bare (-111) surface of monoclinic HfO2, surface Hf atom (bonded to 6 O, and to O of the adsorbate; 1.3 Å below the adsorbate-free surface's top heavy atom) beside intact adsorbed EtOH, coverage = 0.76/nm2; r2SCAN ΔSCF on r2SCAN+rVV10 geometries (remark: its lab check passed, but had no case like this; less sure for a transition metal in a compound); Hf 4f7/2 BE shift from the substrate signal 0.07 eV; Hf 4f7/2 initial-state shift vs. the substrate line -0.03 eV; Hf 4f7/2 core-level shift from the substrate line (final-state part only) 0.10 eV